Computed values

| formula | symmetry | case | method | result |
|---|---|---|---|---|
| RhCo2 intermetallic | P4/nmm, tetragonal | (101) face, d_slab = 10.0 Å | DFT-LDA | electronic density of states near the Fermi level (within about 0.2 eV) 1.505 states/eV per atom; spin polarization near EF -26.98 %; largest atomic spin magnetic moment 1.832 μB |
| La5Ga2 intermetallic | Ibam, orthorhombic | (100) face, d_slab = 7.9 Å | DFT (PBEsol) | electronic density of states near the Fermi level (within about 0.2 eV) 1.521 states/eV per atom |